Computed values

According to rev-vdW-DF2, the reaction Ru(cymene)(tmm)* → Ru(cymene)* + tmm* on Ru(0001) precovered with 5.0 H per nm² (1.59 nm² cell, cymene: p-cymene, tmm: trimethylenemethane) (remark: this method missed its lab check on clean surfaces' barriers; the search may have missed a lower arrangement of the layer; the clean surface's value is doubtful; DFT didn't follow the whole path; it binds differently on the clean surface) has an energy of the transition state less that on the clean surface, both relative to the gas of -0.25 eV.